Computed values

Compound, Space group, System, Functional, Calculated band gap [eV]
rhombohedral ordered MgS0.5Se0.5, "R3m, rhombohedral", -, PBEsol, 2.60
tetragonal Zn3SSe2, "I-4m2, tetragonal", -3% uniaxial deformation along [001], PBE0@PBE, 3.30
trigonal ordered In0.25Ga0.75Te, "P3m1, trigonal", "uniaxial strain ∥ [1-100]: +2%, transverse dimensions constant", HSE06@PBE, 0.57
orthorhombic ordered Si0.75Ge0.25O2, "Pmmm, orthorhombic", +1.5% uniaxial deformation along [100], PBE0@PBE, 6.71